Computed values

Q: What does r²SCAN on HSE06 geometries give for the Ga–Se complex (Ga_Si–Se_Si) in diamond cubic Si (charge 0, spin 1/2, about C3v symmetry, nucleus: Se with 3 Si at 2.49 Å and 1 Ga at 2.63 Å, part of the defect, 2.49 Å from the atom with the most spin) (remark: probably depends on the cell's size; the isotropic part lacks core polarization; in a test radical the isotropic part was over 25% off the all-electron value)?
A: The isotropic ⁷⁷Se hyperfine coupling a is 1212 MHz and the axial ⁷⁷Se hyperfine coupling b (A∥ = a + 2b) is 16.0 MHz.